Calculations on a free-standing wurtzite (P6_3mc) GaN(0001) slab with 7 cation layers (2×2 cell, with 3 × (OH⁻ added on the positive face and H⁺ added on the negative face), doped with 1 Al for Ga per 35 Å² cell, dopants in the middle layers) with r2SCAN+rVV10 (remark: not checked against measurements; sensitive to the arrangement of H; its sign can depend on which middle layer the dopants took) yield a change in E_vac(positive polar face) − E_vac(negative polar face) due to doping of 0.05 eV.